Calculated properties

hexagonal Mn2InC [P63/mmc, #194]
functional: r2SCAN
unscreened plasma energy of the conduction electrons: 2.65 eV
smallest principal Drude plasma energy ħω_p: 2.04 eV
lowest plasmon energy: 12.30 eV
fraction of incident sunlight absorbed by an opaque specimen: 46 %
light transmittance τ_v of a 10 nm layer: 21 %
hyperbolic bandwidth: 0.00 eV

LaPd4Pt [Cmmm]
functional: r2SCAN
closest Pd–Pt contact distance: 2.68 Å
closest La–Pd contact distance: 3.08 Å